Calculated properties

* Hf₃N₄Ta (#166), at 1.5 GPa: optB88-vdW D(E) averaged from about 0.2 eV below to about 0.2 eV above EF 0.340 states/eV per atom
* MoSi₄V (#12): AM05 D(E) averaged from about 0.2 eV below to about 0.2 eV above EF 0.351 states/eV per atom